PBEsol run on baddeleyite-type hafnia, arsenic interstitial defect, defect charge of +3 finished: d(As–O) to the closest O atom = 1.76 Å, As–O stretching force constant for the nearest O atom = 20.4 eV/Å², 2nd shortest As-O interatomic distance around As = 1.80 Å, bond-stretching force constant between arsenic and its 2nd closest oxygen atom = 15.5 eV/Å², distance between As and its 3rd closest O neighbor = 1.82 Å, As–O bond-stretching force constant k (3rd closest O atom) = 13.1 eV/Å²